- the aqueous cleavage of the Si-As bond of SiH2(OH)-AsH2 (a cluster model of arsenic-doped silicon) by acid hydrolysis with H3O⁺, 3 further explicit waters, etchant at 1 mol/L, associative path: LC-ωPBE-D3(BJ)/SMD//B3LYP-D4 (remark: this method missed its lab check; probably too high, as the hydronium must stay beside the bond) ΔG of the reactant complex vs. separated reactants (25 °C) 32.0 kJ mol⁻¹, TS1 free energy relative to the separate reactants at 25 °C (2 H transfers) 76.9 kJ mol⁻¹, Gibbs free energy of the first intermediate (bond intact) relative to the separated reactants at 25 °C 52.8 kJ mol⁻¹, relative free energy at 25 °C of the adduct formed as the second intermediate, with the sum of the isolated reactants set to zero 33.0 kJ mol⁻¹, free energy of the product complex with respect to the isolated reactants at 25 °C -24.5 kJ mol⁻¹
- clean As-terminated Si(001)-(2×1), neutral N atom on Si's site, A = 2.36 nm² per surface cell: RPBE//r2SCAN+rVV10 (remark: r2SCAN+rVV10 missed its lab check; includes a rearrangement of the surface; the dopant has lost some of that site's bonds) segregation energy from the ninth to the third atomic layer (between the dimer rows), negative if favourable 0.22 eV
- aqueous Sc-N scission with HCl as the etching species (Sc(OH)2(H2O)-NHSc(OH)2(H2O) cluster for ScN), reactants plus 3 explicit H2O, preformed etchant complex conc. 1 M, incoming group attaches to the metal first: LC-ωPBE-D3(BJ)/SMD//B3LYP-D4 (remark: this method missed its lab check; the change with temperature is unreliable; the metal has fewer neighbors than in many solids, so may react far more easily than its film; the metal may hold too few waters; ωB97M-V's barriers on metals are below measured ones; forms with a further bridge, which can be much lower, were left out) base-10 logarithm of the per-bond Eyring rate in s⁻¹ at 80 °C and a pre-associated etchant concentration of 1 mol L⁻¹ 2.7
- gas-phase reaction Ru(cyclo[CHCHCHCHN])(EtCp) + C6H5OH → Ru(OC6H5)(cyclo[CHCHCHCHN]) + EtCpH, second reactant: a molecular model of a phenolic hydroxyl; surface modeled: an oxidised carbon mask, or a resist; EtCpH: 1-ethylcyclopentadiene: transition-state theory with Eckart tunneling on PW6B95-D3(BJ)//ωB97X-D3(BJ) (remark: not checked against measurements; part of the path wasn't followed, so the barrier may be higher) common logarithm of the high-pressure limiting rate coefficient in cm³ molecule⁻¹ s⁻¹ at 100 °C -42.3, common logarithm of the high-pressure limiting rate coefficient in cm³ molecule⁻¹ s⁻¹ at 200 °C -36.7, common logarithm of the high-pressure limiting rate coefficient in cm³ molecule⁻¹ s⁻¹ at 300 °C -33.0, common logarithm of the high-pressure limiting rate coefficient in cm³ molecule⁻¹ s⁻¹ at 400 °C -30.5
- nitrided SiO2 layer on (11-20)-oriented 4H-SiC, added C atom (bonded to 4 C at 1.65 to 1.67 Å; 6.8 Å into the 4H-SiC from the interface) at C on Si's site (charge 0; 6.8 Å into the 4H-SiC from the interface) in a stack: r2SCAN ΔSCF on HSE06 geometries (remark: atoms' shifts narrowly missed their lab check; one small model of the interface) C 1s binding energy minus its average over interior sites of the 4H-SiC without the defect 3.36 eV
- CCH2CCHCHCC_ads on iridium (100): rev-vdW-DF2 net charge of the adsorbed species by Bader analysis -0.88 e, Δφ on adsorption at 1.19 nm² per adsorbate -0.85 eV, top harmonic vibrational frequency of the adsorbed species 3038 1/cm
- F⁻-induced Si–O bond scission in the SiGe model cluster Si(GeH3)3-OH in water, 1 M etchant, 3 more waters treated explicitly, associative channel: PBE0-D3(BJ)/SMD//B3LYP-D4 (remark: this method missed its lab check) Gibbs free energy barrier at 25 °C (largest rise from the reactants or any preceding minimum) 88.2 kJ mol⁻¹, log10 of the Eyring rate constant per bond (s⁻¹) at 25 °C and 1 M etchant -2.7
- o-HfO2 in #29, W_Hf, total magnetic moment 3 μB for q = -1 and 2 μB for q = -2: DD-r2SCAN (remark: one charge is never the lowest (negative U)) (-1/-2) CTL above the VBM 5.78 eV, (-1/-2) CTL below the CBM 1.09 eV
- oxygen vacancy near the a-SiO2/a-InGaZnO4 interface, within non-crystalline InGaZnO4, 0.7 Å from interface no. 2: HISS (remark: one site in one model; one charge is only metastable; includes a wider rearrangement of the stack; the same calculation in HSE06 missed its lab check) 0/-2 CTL referenced to the VBM of amorphous InGaZnO4 4.83 eV, -1/-2 CTL referenced to the VBM of amorphous InGaZnO4 4.59 eV
- niobium at the (10-13)[1-210] symmetric tilt grain boundary in hcp ruthenium, Ru substitutional site, 2.3 Å off the boundary plane, 1 solute/0.67 nm²: r²SCAN (remark: this method missed its lab check) energy change on moving the solute from a substitutional site in bulk Ru to the segregation site -0.15 eV
- α-Al2O3, Hf_Al–Y_Al center, charge 0, spin 1/2, about C3 symmetry, nucleus: O with 3 Al at 1.84 to 1.98 Å and 1 Hf at 2.04 Å, 2.04 Å from the atom with the most spin, mean of 3 alike: HSE smallest-magnitude principal value of the ¹⁷O hyperfine tensor 3.25 MHz, ¹⁷O A-tensor eigenvalue of intermediate magnitude 3.49 MHz, ¹⁷O principal hyperfine coupling constant (largest in magnitude) -4.26 MHz, core correction A1c to the ¹⁷O Fermi-contact hyperfine coupling 1.17 MHz
- (101) face of α-cristobalite (SiO2) bearing 4.9 single silanols (≡Si–OH) per square nanometre, reaction O-SnBr3* + H2O → O-SnBr2(OH)* + HBr (co-reactant's ligand exchange; following O-H* + SnBr4 → O-SnBr3* + HBr; the grafted Sn is bonded to one O of the surface), in-plane supercell area of 1.63 nm²: rev-vdW-DF2//r2SCAN+rVV10 (remark: r2SCAN+rVV10 missed its lab check on barriers) E(TS) − E(adsorbed reactants) 1.06 eV, transition state energy ETS referenced to the non-interacting reactants 0.20 eV, E(TS) − E(adsorbed products) 0.10 eV, overall barrier Eb (biggest climb from any state to a downstream state, up to and including desorption) 1.41 eV
- shorted capacitor of wurtzite Al0.67Sc0.33N (0001) on Pt(111) and under Hf-ended HfN(111), 8 cation planes thick, ordered alloy with zigzag chains of the rarer cation, fcc Pt and rock-salt HfN strained to fit the film, abrupt single-domain model, polarized away from the top interface, planes counted from the interface that the polarization points away from: r2SCAN+rVV10 (remark: not checked against measurements) Fermi-level density of states of cation layer 1 0.053 per eV per cation, Fermi-level density of states of cation layer 2 0.0043 per eV per cation, Fermi-level density of states of cation layer 3 0.00054 per eV per cation, Fermi-level density of states of cation layer 4 7.4e-05 per eV per cation, Fermi-level density of states of cation layer 5 0.00026 per eV per cation, Fermi-level density of states of cation layer 6 0.00067 per eV per cation
- hafnon (HfSiO4), Ni_Hf, charge -2, spin 1, about C2v symmetry, nucleus: O with 1 Si at 1.61 Å, 1 Ni at 2.07 Å and 1 Hf at 2.18 Å, 2.07 Å from the atom with the most spin, mean of 2 alike: PBEsol on HSE06 geometries ¹⁷O isotropic hyperfine coupling constant -27.5 MHz, electron–nuclear dipolar coupling constant T for ¹⁷O (A∥ = A_iso + 2T) -4.39 MHz, e²qQ/h for ¹⁷O 3.12 MHz, N↑ − N↓ in the atom's Voronoi cell 0.046 electrons
- bare In0.5Ga0.5As(110), Cl atom (bonded to As and In of the surface) of reacted ClF3 (split into Cl (on As and In), F (on Ga), F (on In) and F (on Ga and In)), coverage 0.69 per nm²: r2SCAN ΔSCF on r2SCAN+rVV10 geometries (remark: not checked against measurements; the alloy is an ordered stand-in; other products may be lower) Cl 2p3/2 binding energy shift relative to Cl bonded to 3 F in gas-phase ClF3 -9.02 eV, initial-state part of BE(Cl 2p3/2) − BE(2p3/2 of Cl bonded to 3 F in ClF3 gas) -5.58 eV, Cl 2p3/2 final-state shift (screening part only) vs. Cl bonded to 3 F in ClF3(g) -3.44 eV
- the reaction SiBr2CH3* → CH3* + SiBr2* on Si-terminated Mo5Si3(110): harmonic transition-state theory on optB88-vdW//rev-vdW-DF2 (remark: the same calculation in rev-vdW-DF2 missed its lab check on barriers) log10 kf(200 °C) in s⁻¹ -0.2, log10 kf(300 °C) in s⁻¹ 2.1, log10 kf(400 °C) in s⁻¹ 3.7, base-10 logarithm of the per-site reverse rate constant in s⁻¹ at 300 °C and unit coverages 0.6
- bare, unpassivated (110) RuAl, surface Al atom (bonded to 6 Ru and 2 Al, and to Ru of the adsorbate; 0.1 Å below the adsorbate-free surface's top heavy atom; one of 2 alike) beside intact adsorbed RuCp2, surface coverage 1.00 nm⁻²: RPBE ΔSCF on r2SCAN+rVV10 geometries (remark: its lab check passed, but had no case like this; partly dissociated, with a bond stretched by over 18%; its calibration, in a metal, may not carry over; at best metastable, as a reacted form is lower) EB(Al 2p3/2) (EF = 0, calibrated to one experimental line) 71.81 eV
- tetragonal SrTiO3 in #140, Mo_Ti, total magnetic moment 1 μB for q = +1 and 2 μB for q = 0: DD-r2SCAN (remark: depends on the cell's size; may include a distortion of the host itself; such values missed their lab check) vertical optical transition energy for electron ionization at q = 0 1.77 eV, photon energy of vertical emission on hole capture at charge 0, if radiative 1.98 eV
- the reaction SiI2N(C(CH3)(NCH(CH3)2))(CH(CH3)2)* → SiIN(C(CH3)(NCH(CH3)2))(CH(CH3)2)* + I* on Co/Si-terminated CoSi2(110): rev-vdW-DF2 (remark: not checked against measurements) energy change of the surface reaction, each species adsorbed on its own -0.25 eV
- Pt-substitutional Fe in freestanding ML 1T-PtS2: rev-vdW-DF2 (remark: such values missed their lab check) (+1/0) CTL above the VBM 0.02 eV, donor ionization energy (+1/0) 1.74 eV, ε(+1/0) − E_vac -6.54 eV, acceptor ionization energy (0/-1) 1.25 eV, (0/-1) CTL below the CBM 0.51 eV, ε(0/-1) − E_vac -5.31 eV
- clean Ag(111) surface after uptake of 20.8 F atoms/nm², reaction HF(g) → F(surface) + 1/2 H2(g), surface area of 0.86 nm² per cell: rev-vdW-DF2//r2SCAN+rVV10 (remark: r2SCAN+rVV10 missed its lab check; a rebuilt layer, which a real surface needn't reach) cumulative average reaction energy up to this coverage, starting from zero 0.48 eV
- gaseous InH2(NEtMe), name: (ethylmethylamido)dihydridoindium: G0W0@ωB97X-D3(BJ)//ωB97X-D3(BJ) (remark: not checked against measurements) binding energy of the occupied level numbered 8 from the HOMO, degenerate sets counted once 14.3 eV, binding energy of the occupied level numbered 9 from the HOMO, degenerate sets counted once 15.4 eV, binding energy of the occupied level numbered 10 from the HOMO, degenerate sets counted once 15.4 eV, binding energy of the occupied level numbered 11 from the HOMO, degenerate sets counted once 15.8 eV, binding energy of the occupied level numbered 12 from the HOMO, degenerate sets counted once 19.2 eV, binding energy of the occupied level numbered 13 from the HOMO, degenerate sets counted once 21.2 eV
- missing oxygen atom near the interface of o-HfO2(100) on a-Al2O3, a-Al2O3 side, 0.1 Å from interface 2, local coordination 2 Al + 2 Hf: HISS (remark: one site in one model; a metastable level in HSE06; the same calculation in HSE06 missed its lab check) trap energy above the o-HfO2 valence band maximum, +1/0 transition 4.82 eV
- gas-phase dissociative ionization e⁻ + FeCp(CO) → Fe(CO)⁺ + Cp + 2 e⁻: CCSD(T)//ωB97X-D3(BJ) (remark: not checked against measurements; a large triples correction) 0 K thermochemical threshold energy 11.10 eV